Simulation summary

With DFT-r2SCAN, we obtain for fcc Cu symmetric tilt Σ5 (310)/[001] GB with V solute (solute swapped for a Cu atom 3.3 Å from the plane of the boundary, one per 0.81 nm² of boundary area) (remark: this method missed its lab check) a segregation energy from a substitutional site in bulk Cu (negative if bound) of 0.00 eV.